Computed values

rev-vdW-DF2//r²SCAN+rVV10 gives the etch step (*O)3Si(NH2) + H2O(g) → (*O)3Si(OH) + NH3(g) (H2O replacing NH2) on α-cristobalite SiO2(101) with 4.9 NH2 per nm² (1.63 nm² cell) (remark: not checked against measurements; a better way to the gas may need less; the surface is metastable, as it has a lower form) an E_des of the gaseous product of 0.26 eV.